Simulation summary

| Crystal | System | Method | Remark | Result |
|---|---|---|---|---|
| clean TiC(100) surface | ordered monolayer of the carboxylic acid C9H18O2 (R-COOH → RCOO* + ½ H2, R = octyl), 3.57 molecules/nm², 1 per cell | r2SCAN+rVV10 on rev-vdW-DF2 geometries | this kind of calculation missed its lab check; such changes were mostly too negative | change in work function on coating -0.39 eV |
| clean iridium (111) surface | ordered monolayer of the sulfonic acid C12H26O3S (R-SO3H → RSO3* + ½ H2, R = dodecyl), 3.93 molecules/nm², 1 per cell | BEEF-vdW on rev-vdW-DF2 geometries | this kind of calculation missed its lab check; such changes were mostly too negative | change in work function on coating -0.26 eV |
| clean copper (110) surface | ordered monolayer of the carboxylic acid C9H18O2 (R-COOH → RCOO* + ½ H2, R = octyl), 3.72 molecules/nm², 1 per cell | optB88-vdW on rev-vdW-DF2 geometries | this kind of calculation missed its lab check; such changes were mostly too negative; noisy by about 0.05 eV; a thicker slab binds a little more weakly | change in work function on coating -0.25 eV |
| clean tantalum (110) surface | ordered monolayer of the carboxylic acid C8H8O2 (R-COOH → RCOO* + ½ H2, R = benzyl), 5.21 molecules/nm², 2 per cell | r2SCAN+rVV10 on rev-vdW-DF2 geometries | this kind of calculation missed its lab check; such changes were mostly too negative; a carboxylate has bent over, and binds through its carbon too | change in work function on coating -1.26 eV |
| (0001) face of α-quartz (SiO2) carrying 9.7 geminal silanol groups per square nanometre | ordered monolayer of the silanetriol C7H10O3Si (O-H* + R-Si(OH)3 → O-Si(OH)2R* + H2O, R = benzyl), 4.87 molecules/nm², 2 per cell | optB88-vdW on rev-vdW-DF2 geometries | this kind of calculation missed its lab check; such changes were mostly too negative; the silanes aren't cross-linked; includes a rearrangement of the surface | change in work function on coating (the step in the vacuum level, with no band bending) -0.39 eV |
| pristine (-111) facet of monoclinic-phase HfO2 | ordered monolayer of the thiol C6HF5S (R-SH → RS* + H*, R = pentafluorophenyl, H* on a surface anion), 3.44 molecules/nm², 3 per cell | optB88-vdW on rev-vdW-DF2 geometries | this kind of calculation missed its lab check; such changes were mostly too negative; protons moved, so the layer isn't quite the equation's product | change in work function on coating (the step in the vacuum level, with no band bending) 0.47 eV |
| bare β-Ga2O3(010) | ordered monolayer of the sulfonic acid C4H10O3S (R-SO3H → RSO3* + H*, R = butyl, H* on a surface anion), 4.37 molecules/nm², 3 per cell | optB88-vdW on rev-vdW-DF2 geometries | this kind of calculation missed its lab check; such changes were mostly too negative | change in work function on coating (the step in the vacuum level, with no band bending) -1.15 eV |
| clean RuAl(110) surface | ordered monolayer of the sulfonic acid C6H6O3S (R-SO3H → RSO3* + ½ H2, R = phenyl), 3.19 molecules/nm², 2 per cell | optB88-vdW on rev-vdW-DF2 geometries | this kind of calculation missed its lab check; r2SCAN+rVV10's magnetism here may be an artefact; such changes were mostly too negative; noisy by about 0.05 eV; a ring has leant over, and binds through its carbons | change in work function on coating -1.37 eV |
| bare Co(0001) | ordered monolayer of the carboxylic acid C7HF5O2 (R-COOH → RCOO* + ½ H2, R = pentafluorophenyl), 3.81 molecules per nm², 2 per cell | rev-vdW-DF2 | this kind of calculation missed its lab check; such changes were mostly too negative | change in work function on coating 0.15 eV |
| bare monoclinic ZrO2(001) | ordered monolayer of the sulfonic acid C8H18O3S (R-SO3H → RSO3* + H*, R = octyl, H* on a surface anion), 2.48 molecules per nm², 2 per cell | BEEF-vdW on rev-vdW-DF2 geometries | this kind of calculation missed its lab check; such changes were mostly too negative; the surface may rebuild to a lower form; includes a rearrangement of the surface | change in work function on coating (the step in the vacuum level, with no band bending) -0.97 eV |
| bare Cu2O(111) | ordered monolayer of the carboxylic acid C12H24O3 (R-COOH → RCOO* + H*, R = 11-hydroxyundecyl, H* on a surface anion), 4.84 molecules per nm², 3 per cell | optB88-vdW on rev-vdW-DF2 geometries | this kind of calculation missed its lab check; such changes were mostly too negative; a non-stoichiometric surface may be more stable; not every molecule is bonded to the surface; protons moved, so the layer isn't quite the equation's product; includes a rearrangement of the surface | change in work function on coating (the step in the vacuum level, with no band bending) -1.91 eV |
| clean NiAl(110) surface | ordered monolayer of the thiol C6HF5S (R-SH → RS* + ½ H2, R = pentafluorophenyl), 3.46 molecules/nm², 2 per cell | r2SCAN+rVV10 on rev-vdW-DF2 geometries | this kind of calculation missed its lab check; such changes were mostly too negative | change in work function on coating 0.11 eV |